TlPbPS4 [Pnma]
functional: HSE06@PBE
calculated widest band gap in the vicinity of the Fermi level: 2.514 eV
calculated ε(lowest unoccupied) − ε(highest occupied): 2.514 eV

CaCdF4 [R-3m]
functional: HSE06@PBE
calculated widest band gap in the vicinity of the Fermi level: 6.489 eV
calculated ε(lowest unoccupied) − ε(highest occupied): 6.489 eV